Simulation summary

Calculations on Fe3Co4 (R-3m) with DFT (LDA) yield a formation energy from the elements of 0.01 eV per atom. Calculations on theta-TaN (P-6m2) (+1.5% biaxial strain in the (0001) plane) with DFT-PBE yield a DOS within ~0.2 eV of E$_F$ of 0.036 states/eV per atom. Calculations on ZrGe$_2$SiO$_8$ (C2) (ordered, space group C2, 100% unlike pairs) with DFT-PBEsol yield a volume of 16.8 Å³/atom. Calculations on MgCdZnO3 (P3m1) with PET-OMat-S (machine-learned potential) yield a volume of 11.1 Å³/atom.